First-principles data

Formula	Space group	System	Theory	Calculated smallest valence-to-conduction band gap at the same k-point [eV]
HgCd5Te6	Cm	-	r2SCAN meta-GGA	0.828
K2GaBO4	F-43m, #216	at 7.5 GPa	HSE06@PBE	5.605
K2NbBiO6	Fm-3m, #225	-	HSE06@PBE	2.199
Sr2SnS4	Ama2, #40	(010) in-plane biaxial strain of -2.4%	WC	2.471